Simulation summary

At the r2SCAN+rVV10 level, HCOOH adsorbed on fluorinated monoclinic HfO2(001), with 7.6 bridging F per nm² (coverage 0.95 per nm², intact) (remark: one of several forms of this termination; the surface is metastable, as it has a lower form) shows a shortest O-Hf bond length between adsorbate and surface of 2.20 Å, a shortest hydrogen bond (O-H···O), adsorbate H to acceptor of 1.39 Å, a largest O-H bond length change, adsorbed minus free molecule of 0.106 Å, a largest C-O bond length change, adsorbed minus free molecule of -0.068 Å and a largest C-H bond length change, adsorbed minus free molecule of -0.004 Å.